r2SCAN meta-GGA gives Ba2TiGeO6 (Fm-3m) a lowest zone-centre optic mode frequency (negative when imaginary) of 145.1 cm⁻¹. DFT-LDA predicts that CaRh2Zn2B (P4/mmm) has a density of states within about 0.2 eV of the Fermi energy of 0.376 states/eV per atom.